Ta2ReC2 in I4/mmm / DFT-PBEsol / magnetic moment per atom: 0.00 μB per atom
LaFeSnO5 in P21/c / r²SCAN+U+rVV10 / magnetic moment per atom: 0.00 μB per atom
Mn4Ni3CuAs4 in P-43m / DFT-r2SCAN / magnetic moment per atom: 1.42 μB per atom
LiMn2CuAs2 in P-4m2 / DFT-r2SCAN / magnetic moment per atom: 0.00 μB per atom
Mn4NiRhAlGe in Pmm2 / DFT-r2SCAN / magnetic moment per atom: 0.01 μB per atom
NiCoSe4 in P21/c / DFT-PBEsol / magnetic moment per atom: 0.00 μB per atom
Si2ON2 (disilicon dinitride oxide) in Cmc21 / DFT-r2SCAN / magnetic moment per atom: 0.00 μB per atom
Ba6AuScHf4O18 in Immm / DFT-r2SCAN / magnetic moment per atom: 0.00 μB per atom